H interstitial at the Σ11 (113)/[1-10] symmetric tilt GB in CoSi2 (fluorite structure), 0.94 nm² per solute atom | RPBE (remark: not checked against measurements; the fracture surfaces are metastable) | solute-induced change in the work of separation per solute atom in the Rice-Wang model, solute staying where cleavage leaves it (negative = embrittling) -0.72 eV
amorphous HfO2 with 6.7 OH/nm², reaction O-[C6H11]* + MoO2Cl2 → O-MoOCl2(O[C6H11])* at a full inhibitor layer of 3-hexyne (bound by hexyne + H* → C6H11*; 2.5 per nm²), 1.19 nm² periodic slab model | rev-vdW-DF2//r2SCAN+rVV10 (remark: not checked against measurements; one patch of a glass that a learned potential made) | ΔEr for forming the adsorbed products from the non-interacting reactants -1.05 eV
epsilon-Cu3Sn in Pmmn, (110) top surface, current along [001], single crystal, fully diffuse surfaces, setting with a < b | r2SCAN + a Boltzmann size-effect model (remark: not checked against measurements; its bulk resistivity comes from a calculation that missed its lab check) | ρ(295 K) of a square wire, w = h = 5 nm 27.0 μΩ·cm | ρ(295 K) of a square wire, w = h = 10 nm 17.1 μΩ·cm | ρ(295 K) of a square wire, w = h = 20 nm 12.0 μΩ·cm
SiOCH, modeled as methylated amorphous SiO2 with 2.8 Si-CH3 and 1.4 OH per nm², SiH3Cl adsorbed, 1.45 nm² periodic slab model | r2SCAN+rVV10 (remark: one patch of a glass that a learned potential made; the slab may have a lower form) | adsorption-induced change in cell dipole moment, positive with the positive end outward -0.08 e Å | ΔZPE for adsorption 0.03 eV | adsorption entropy from harmonic vibrational frequencies at 250 °C and 1 bar -134 J/(mol K)